Simulation summary

compound  symmetry  case  functional  remark  result
trigonal SnGe2  No. 164  -  r²SCAN  -  density of states within about 0.2 eV of the Fermi level 0.138 states/eV per atom
trigonal NiPtFe(11-20) slab  No. 156  4.0 Å film  r²SCAN  -  density of states within about 0.2 eV of the Fermi level 0.852 states/eV per atom; spin polarisation near the Fermi level -60.50 %; largest spin moment on one atom 3.194 μB
TaNb  -  (100) film, about 10 Å thick ({100} on the underlying cubic axes), with Ti for the outermost Nb  PBE+rVV10L  -  density of states within about 0.2 eV of the Fermi level 0.966 states/eV per atom
CrTiSb2  -  (10-10)-cut slab, about 14 Å thick, with Bi for the outermost Sb  r²SCAN  doubtful  density of states within about 0.2 eV of the Fermi level 0.426 states/eV per atom; spin polarisation near the Fermi level -33.52 %; largest spin moment on one atom 3.255 μB
rhombohedral CrPI  No. 160  2D form, 3 layers  rev-vdW-DF2  -  density of states within about 0.2 eV of the Fermi level 0.614 states/eV per atom; spin polarisation near the Fermi level 98.68 %; largest spin moment on one atom 2.364 μB
monoclinic Ti2FeS4(001) slab  No. 12  15.0 Å film  GGA-PBEsol  doubtful  density of states within about 0.2 eV of the Fermi level 0.465 states/eV per atom
orthorhombic MoSnS4  No. 59  2D form, 2 layers  PBE+D3(BJ)  -  density of states within about 0.2 eV of the Fermi level 0.357 states/eV per atom
trigonal Al3Cu(10-10) slab  No. 164  7.3 Å film  WC  -  density of states within about 0.2 eV of the Fermi level 0.318 states/eV per atom
TaWMo  -  (100) film, about 8 Å thick (on the ordered crystal's own axes), with Re for the outermost Mo  WC  -  density of states within about 0.2 eV of the Fermi level 1.001 states/eV per atom
tetragonal IrRuSi2(110) slab  No. 123  14.8 Å film  r²SCAN  -  density of states within about 0.2 eV of the Fermi level 0.425 states/eV per atom
TiRhCoAl  P4mm  (110) surface, 6.4 Å film  GGA-PBEsol  -  density of states within about 0.2 eV of the Fermi level 0.488 states/eV per atom
Ni3Fe  I4/mmm  (100) surface, 5.3 Å film  GGA-PBE  -  density of states within about 0.2 eV of the Fermi level 1.247 states/eV per atom; spin polarisation near the Fermi level -72.83 %; largest spin moment on one atom 3.060 μB
AuIn2  Fm-3m  (111) surface, 15.5 Å film  GGA-PBE  -  density of states within about 0.2 eV of the Fermi level 0.398 states/eV per atom
cubic InLi(110) slab  No. 221  14.2 Å film  GGA-PBEsol  -  density of states within about 0.2 eV of the Fermi level 0.281 states/eV per atom
tetragonal NbTaC2(110) slab  No. 123  8.9 Å film  r2SCAN+rVV10  doubtful  density of states within about 0.2 eV of the Fermi level 0.400 states/eV per atom
orthorhombic OsB2  Pmmn  -  GGA-PBEsol  -  density of states within about 0.2 eV of the Fermi level 0.205 states/eV per atom
dicobalt boride  -  (101)-cut slab, about 8 Å thick  GGA-PBEsol  -  density of states within about 0.2 eV of the Fermi level 1.208 states/eV per atom; spin polarisation near the Fermi level -57.51 %; largest spin moment on one atom 1.218 μB
monoclinic Ti2SiGe3  No. 5  -  DFT-LDA  -  density of states within about 0.2 eV of the Fermi level 0.363 states/eV per atom
trigonal InAuTe2  No. 156  -  GGA-PBEsol  -  density of states within about 0.2 eV of the Fermi level 0.234 states/eV per atom
monoclinic TiZrTe4  No. 10  2D form, 1 layer  DFT-LDA  doubtful  density of states within about 0.2 eV of the Fermi level 0.351 states/eV per atom
gamma′-AlCo3  -  -  GGA-PBE  -  density of states within about 0.2 eV of the Fermi level 1.554 states/eV per atom; mean Fermi velocity 1.607 10⁵ m/s; spin polarisation near the Fermi level -78.75 %; largest spin moment on one atom 1.306 μB
CoCuSi2  Pmc21  (010) surface, 11.5 Å film  DFT-LDA  -  density of states within about 0.2 eV of the Fermi level 0.502 states/eV per atom
rhombohedral CoFeSi4(11-20) slab  No. 166  5.7 Å film  GGA-PBE  doubtful  density of states within about 0.2 eV of the Fermi level 0.555 states/eV per atom
TaMo  -  (100) film, about 10 Å thick  GGA-PBE  -  density of states within about 0.2 eV of the Fermi level 1.272 states/eV per atom
C54 titanium digermanide(100) slab  -  7.4 Å film  DFT-LDA  -  density of states within about 0.2 eV of the Fermi level 0.842 states/eV per atom
orthorhombic Zr4HfN5(010) slab  No. 71  4.5 Å film  GGA-PBEsol  doubtful  density of states within about 0.2 eV of the Fermi level 0.434 states/eV per atom
trigonal WTaN2(11-20) slab  No. 156  6.1 Å film  GGA-PBEsol  -  density of states within about 0.2 eV of the Fermi level 0.362 states/eV per atom
Ti2SiGe  P2/m  (110) surface, 6.8 Å film  r²SCAN  -  density of states within about 0.2 eV of the Fermi level 0.677 states/eV per atom
NbZrN2  P-6m2  -  GGA-PBEsol  -  density of states within about 0.2 eV of the Fermi level 0.377 states/eV per atom; mean Fermi velocity 4.322 10⁵ m/s
orthorhombic NbTiO4  No. 65  -  GGA-PBE  -  density of states within about 0.2 eV of the Fermi level 0.589 states/eV per atom
ZnPdZr2  -  (110)-cut slab, about 10 Å thick  GGA-PBE  -  density of states within about 0.2 eV of the Fermi level 1.235 states/eV per atom
monoclinic ZrHf5N6(100) slab  No. 12  4.8 Å film  GGA-PBE  -  density of states within about 0.2 eV of the Fermi level 0.654 states/eV per atom